formula & system & method & remark & result \\
\hline
gaseous MoBr4⁻ & quartet, anion of: molybdenum tetrabromide & ωB97X-D3(BJ) & - & shortest Mo-Br distance (center to ligand) 2.437 Å; longest Mo-Br distance (center to ligand) 2.498 Å; smallest Br-Mo-Br angle 99 degrees; largest Br-Mo-Br angle 141 degrees \\
dissociative ionization of gas-phase ZrOF by electron impact to give ZrO⁺ + F + 2e⁻ & - & PBE0-D3(BJ)//ωB97X-D3(BJ) & not checked against measurements & thermochemical threshold energy at 0 K 12.98 eV \\
Cd-substituted GaAs (F-43m, Ga-site dopant fraction 6.25%, dopant concentration 1.4×10²¹ cm⁻³) & neutral dopants in a periodic supercell, undoped r2SCAN lattice parameters & r²SCAN & - & mean linear lattice strain if the cell were freed 0.414 %; linear lattice strain per dopant density 3.02 Å³ \\
W(NtBu)2(NMe2)2 adsorbed on hydroxylated monoclinic HfO2(-111), with 2.3 terminal OH and 2.3 bridging OH per nm² & undissociated, 0.57 molecules/nm² & HSE06-D3//r2SCAN+rVV10 & not checked against measurements; at best metastable, as a reacted form is lower in r2SCAN+rVV10 & adsorption energy (negative if bound) -2.19 eV \\
gaseous SiF3(dmae) & name: (2-dimethylaminoethoxy)trifluorosilane & B2GP-PLYP-D3(BJ)//ωB97X-D3(BJ) & not checked against measurements & vertical ionization energy 10.57 eV; adiabatic ionization energy (the cation is rearranged) 8.00 eV \\
gas-phase reaction CoCp2 + Si(OH)(NH2)3 → Co(OSi(NH2)3)Cp + CpH & second reactant: a molecular model of a silanol on nitride; surface modeled: silicon nitride & ωB97X-D3(BJ) & - & Co-C distance (reacting bond in the first reactant) 2.08 Å; Co-C Mayer bond order (reacting bond in the first reactant) 2.18; Hirshfeld charge on the Co in the first reactant 0.12 e; H-O distance (reacting bond in the second reactant) 0.96 Å; H-O Mayer bond order (reacting bond in the second reactant) 0.94 \\
a-Ga-Zn-O (cation ratio Ga:Zn = 1:5) & Zn atom (bonded to 4 O; 3.49 Å from the defect) at an O vacancy holding one H (charge +1; as H on metal; the missing O was bonded to 1 Ga and 3 Zn; nearest metals Zn at 1.5 Å, Zn at 2.1 Å, Zn at 2.1 Å, Ga at 2.4 Å and Zn at 3.4 Å) & r²SCAN & such values missed their lab check; a learned potential made the glass & quadrupole coupling C_Q of ⁶⁷Zn 26.1 MHz; field-gradient asymmetry η 0.43 \\
gas-phase reaction In(NHtBu)3 → In(NHtBu)2 + NHtBu & - & a collision-limit estimate on ωB97M-V//PBE0-D3(BJ) & not checked against measurements & log10 of an upper bound on the high-pressure rate constant in s⁻¹ (200 °C) -10.4; log10 of an upper bound on the high-pressure rate constant in s⁻¹ (300 °C) -5.0; log10 of an upper bound on the high-pressure rate constant in s⁻¹ (400 °C) -1.2 \\